First-principles data

[ωB97X-D3(BJ)] association complex formed by WH2F4 and BH3 in the gas phase before they exchange ligands to yield WH3F3 and BH2F, S = 0: separation of the boron and fluorine atoms between which the reaction forms a bond = 2.73 Å, bond order (Mayer) of the B–F bond formed on going from reactants to products = 0.00
[ωB97X-D3(BJ)] the reactant complex of the gas-phase ligand exchange HfH2F2 + BH3 → HfH3F + BH2F, singlet: separation of the boron and fluorine atoms between which the reaction forms a bond = 3.56 Å, bond order (Mayer) of the B–F bond formed on going from reactants to products = 0.00